Computed values

- CoInZrSe3 (Cmcm, No. 63): DFT-r2SCAN heat of formation -0.91 eV atom⁻¹